Computed values

| Formula | Symmetry | System | Method | Remark | ⁶⁹Ga isotropic hyperfine coupling [MHz] | Dipolar hyperfine coupling T(⁶⁹Ga) (A∥ = A_iso + 2T) [MHz] |
|---|---|---|---|---|---|---|
| wurtzite gallium(III) nitride | P6₃mc, No. 186 | germanium-cadmium pair (GeGa–CdGa), charge +1, spin 1/2, about C1 symmetry, nucleus: Ga with 4 N at 1.93 to 1.95 Å, 1.95 Å from the atom with the most spin, the lower in isotropic coupling's size of 2 such | DD-PBE0 on HSE06 geometries | the isotropic part lacks core polarization | -78.5 | 1.59 |